## RaAg2SiSe4 (I222, orthorhombic)
MVS results
theoretical bandgap energy: 1.51 eV

## Mg2Cd3Hg3Se2Te6 (P1)
DFT-HSE06 results
theoretical bandgap energy: 0.96 eV

## intermetallic Pt5Ni4 (C2/m, monoclinic)
DFT-HSE06 results
theoretical bandgap energy: 0.00 eV

## intermetallic ScAg8Zn2 (C2/m, monoclinic), (110) facet, 11.9 Å slab
HSEsol results
theoretical bandgap energy: 0.00 eV